DFT results

We ran DFT-PBE on Ca1 Cd1 F4 (No. 123) (remark: doubtful: the cell and its end members may not have kept one structure) and found that its alloy formation enthalpy from the Fm-3m parent compounds CaF<sub>2</sub> and CdF<sub>2</sub> is 1.322 meV/atom.